Calculated properties

complex stacking fault on (1 1 1) with displacement vector 1/6[1 1 -2] in L12 Al3Sc; DFT-PBEsol (remark: not checked against measurements); stacking fault energy: 0.523 J/m²